DFT results

| Crystal | Space group | System | Method | E$_{vac}$ − E$_{CBM}$ [eV] |
|---|---|---|---|---|
| orthorhombic Si$_2$GeSn (010) surface | #42 | 19.4-Å-thick slab passivated with hydrogen | HSE06 | 3.71 |